Simulation summary

polar orthorhombic hafnium dioxide (No. 29), Mg_{Hf}–Mg_{Hf}, charge -1, spin 1/2, about C1 symmetry, nucleus: Mg with 6 O at 2.05 to 2.30 Å, part of the defect, 3.19 Å from the atom with the most spin
functional: DD-PBE0 on HSE06 geometries
remark: this charge is never the stable one; the electron may be partly the host's own
e²qQ/h for ²⁵Mg: -7.76 MHz
net spin within the atom's Voronoi cell: 0.009 electrons

NH3(a) → NH2(a) + H(a) on the Mo(321) surface with a preadsorbed fluorine density of 10.8 atoms/nm², lateral cell area: 1.11 nm²
functional: optB88-vdW//rev-vdW-DF2
remark: the same calculation in rev-vdW-DF2 missed its lab check on clean surfaces' barriers
activation energy (E_a) relative to the adsorbed reactant state: 1.11 eV
E_TS − E(separately adsorbed products): 1.21 eV
transition-state energy relative to that on the clean surface, both referenced to the gas phase: 0.76 eV

In4AsP3 (No. 215), point defect Ar_{i}, atomically ordered alloy
functional: r2SCAN+rVV10 with HSE06 band edges
remark: the carriers may be the host's own; a lower state may be missing; a charge may not be stable
(2+/0) level relative to the valence band maximum: 0.25 eV
(2+/0) level's depth below the conduction band minimum: 0.90 eV

(0001)-oriented α-Al2O3 with its surface hydroxylated to 15.3 bridging OH per nm², O atom (in C4H10AlO4; bonded to 2 O) of the adsorbed product of the step O-AlMe(OiPr)* + O3 → O-Al(OiPr)(OOOMe)* (earlier: AlMe2(OiPr) monomer binds at O-H and loses Me as CH4), adsorption density 0.73 nm⁻²
functional: HSE06 ΔSCF on r2SCAN+rVV10 geometries
remark: its lab check passed, but had no case like this; the product may have lower forms; less sure, as electrons probably drifted into a level that the hole pulls down
BE(O 1s) relative to E_vac of the surface prior to adsorption (single-line experimental calibration): 538.84 eV
O 1s CLS relative to the substrate component: 4.68 eV

wurtzite CdS (P6₃mc) in which 1.39% of the Cd sites hold In, a dopant density of 2.8×10²⁰ cm⁻³, non-SOC calculation, ordered array of charge-neutral dopants, undoped r2SCAN+rVV10 cell parameters
functional: r²SCAN
remark: not checked against measurements
Fermi energy measured from the bottom of the conduction band: 0.663 eV

Ni2Al3 (No. 164), carbon atoms randomly occupying nickel lattice sites, 15% of Ni sites, equivalent to 6.0 per 100 total lattice sites, no thermal vibrations, isotropic average
functional: LDA + Kubo-Greenwood on PBEsol geometries
remark: many defects may have changed form on relaxing; a cell changed shape, which a film might not allow
residual resistivity ρ_0: 114 μΩ-cm
residual electrical resistivity normalized by defect concentration: 19 μΩ cm per % of sites

HfZrO4 (P21), Sc on Zr's site, an ordered alloy
functional: r²SCAN
Q_Bader(Sc), q = +1: 2.11 e
Q_Bader(Sc), q = -1: 2.14 e

gaseous InClBr, name: bromochloroindium
functional: binary-encounter-Bethe (BEB) theory on G0W0 levels//ωB97X-D3(BJ)
remark: not checked against measurements
electron-impact total ionization cross section (TICS) at 10 eV: 0.101 Å²
electron-impact total ionization cross section (TICS) at 12 eV: 0.694 Å²
electron-impact total ionization cross section (TICS) at 15 eV: 2.78 Å²
electron-impact total ionization cross section (TICS) at 20 eV: 5.76 Å²
electron-impact total ionization cross section (TICS) at 30 eV: 9.21 Å²
electron-impact total ionization cross section (TICS) at 50 eV: 11.8 Å²

amorphous multicomponent oxide with In, Ga and Zn cations in a mole ratio of 2:3:1, O atom (neighbours Ga at 1.99 Å (which has 5 O), Ga at 2.04 Å (5 O), In at 2.13 Å (4 O), In at 2.20 Å (6 O); 2.48 Å from the defect) at interstitial H (charge -1; as H on metal; nearest metals Ga at 1.7 Å, In at 1.9 Å, Ga at 2.8 Å, Ga at 3.0 Å and Ga at 3.0 Å)
functional: r²SCAN
remark: not checked against measurements; a learned potential made the glass; usually not the lowest form at this charge; without the cell's charged background, about 0.2 eV higher per unit of positive charge; with the core hole its sign may differ
initial-state O 1s core-level binding energy shift relative to the O average in the defect-free film: -0.04 eV
O 1s binding energy shift in the initial-state approximation, relative to the same atom without the defect: -0.50 eV

amorphous Ga-Zn-O with Ga:Zn = 1:1, O atom (bonded to 2 Ga and 1 Zn at 1.81 to 1.92 Å), non-defective cell, melt-quench realization 8
functional: r²SCAN
remark: such values missed their lab check; a learned potential made the glass
¹⁷O QCC (C_Q): 5.32 MHz
EFG tensor asymmetry: 0.40

tetragonal (P42/nmc) Hf0.5Zr0.5O2 with Y on 9.38% of the cation sites and V on 9.38% of the cation sites, stress-free, one quasi-random Hf13Zr13Y3V3O64 cell
functional: DFT-LDA
remark: not checked against measurements
theoretical energy band gap (counting any defect levels): 2.11 eV

ditantalum nitride (Ta2N) (No. 162), point defect Br_{i}, HBr/H2 atmosphere at 1 bar per gas, in the absence of compound formation
functional: PBEsol on rescaled r2SCAN geometries
remark: not checked against measurements; the lowest interstitial has a host atom off its site, which may take a high barrier to reach; in the undisturbed crystal it would dissolve less, bind to vacancies more strongly and perhaps move faster; the small cell strains the interstitial, raising its energy
base-10 logarithm of the solid solubility of bromine at 100 °C in atoms per matrix atom: -111.6
base-10 logarithm of the solid solubility of bromine at 400 °C in atoms per matrix atom: -64.2
base-10 logarithm of the solid solubility of bromine at 800 °C in atoms per matrix atom: -42.2

c-boron phosphide, point defect Bi_{B}
functional: r2SCAN with HSE06 band edges
remark: spin-orbit coupling matters here, and is left out; an unsure finite-size correction
(2+/1+) level relative to the valence band maximum: 0.76 eV
(2+/1+) level's depth below the conduction band minimum: 1.20 eV

hydrogen interstitial (H_i) in a-In-Si-Zn-O with In:Si:Zn = 3:1:2, sample #1, 145 atoms
functional: HSE06 (relaxed in HSE06) + transition-state theory with r2SCAN prefactors
remark: a learned potential made the glass; the activation energy is too high, to judge by measurements on In-Ga-Zn oxides
common logarithm of the defect's diffusion coefficient in cm² s⁻¹, charge state +1, 100 °C: -18.8
common logarithm of the defect's diffusion coefficient in cm² s⁻¹, charge state +1, 200 °C: -15.1
common logarithm of the defect's diffusion coefficient in cm² s⁻¹, charge state +1, 300 °C: -12.7
common logarithm of the defect's diffusion coefficient in cm² s⁻¹, charge state +1, 400 °C: -11.1

reactant complex of the gas-phase ligand exchange Al(CH3)2Cl + Al(N(CH3)2)3 → Al(N(CH3)2)(CH3)Cl + Al(N(CH3)2)2(CH3), calculated as a singlet
functional: ωB97X-D3(BJ)
Al-C bond length (bond that breaks during the reaction): 1.95 Å
Mayer bond order of the Al–C bond broken in the reaction: 1.17
Al-N bond length (bond that breaks during the reaction): 1.95 Å
Mayer bond order of the Al–N bond broken in the reaction: 0.67
r_Al–N (bond formed during the reaction): 1.95 Å
bond order (Mayer) of the Al–N bond formed on going from reactants to products: 0.65

ClF3(ads) on clean Pd(111), coverage 0.95 per nm², reacted: split into Cl (on Pd) and 3 × F (on Pd), 3 Cl-F bonds opened
functional: r2SCAN+rVV10
net Bader charge of the original adsorbate species: -2.24 e
work function shift upon adsorption: 0.71 eV